When Li7Co5O12 (space group P-1) is calculated with r²SCAN+U, the electron effective mass m* is 12.00 mₑ.